We ran DD-PBE0 on HSE06 geometries on Rh on Ti's site in rutile TiO2 (P42/mnm) (charge +1, spin 1, about Cs symmetry, nucleus: Ti with 6 O at 1.92 to 2.04 Å, 2.99 Å from the atom with the most spin, mean of 2 alike) (remark: not checked against measurements) and found that its ⁴⁷Ti quadrupolar coupling constant is -21.3 MHz.
When the titanium-vacancy pair (Ti_Hf–V_O) in ferroelectric orthorhombic hafnium oxide (charge -1, spin 1/2, on the O site with 4 Hf at a mean 2.18 Å, about C1 symmetry, nucleus: Ti with 6 O at 1.99 to 2.56 Å, part of the defect and with the most spin) is calculated with PBEsol on HSE06 geometries (remark: not checked against measurements; the electron may be partly the host's own), the ⁴⁷Ti quadrupolar coupling constant is 28.3 MHz.